| crystal | symmetry | method | mean distance from the Hf site to its 6 nearest neighbours [Å] |
|---|---|---|---|
| Y2ZnHfO6 | No. 12 | DFT-HSE06 | 2.061 |